DFT results

SCAN run on MnPS3 (C2/m, #12) (remark: not the ground state; doubtful: it includes the strain energy of another functional's geometry) finished: E_f = -0.66 eV/atom
DFT (PBEsol) run on ZnSiO3 (Cm) finished: E_f = -2.01 eV/atom [measured: ZnSiO3 (phase not stated): formation enthalpy = -1260 kJ/mol (298 K)]
DFT (PBE) run on In3Sc4N7 (C2/m, #12) finished: E_f = -0.90 eV/atom
TPSS run on PtMoSe2Te2 (Pm) (remark: doubtful: it includes the strain energy of another functional's geometry) finished: E_f = -0.16 eV/atom
DFT (PBE) run on Bi2SnTe4 (I-4m2, #119) finished: E_f = -0.14 eV/atom [measured: Bi2SnTe4 (R-3m): formation enthalpy = -170.5 kJ/mol (298 K, EMF)]
DFT (PBEsol) run on PbFCl-type CaFI finished: E_f = -2.91 eV/atom
rev-vdW-DF2 run on MnFeSe2 (P-4m2) finished: E_f = -0.29 eV/atom
optB88-vdW run on Pb8SSe7 (Amm2) (remark: doubtful: it includes the strain energy of another functional's geometry) finished: E_f = -0.62 eV/atom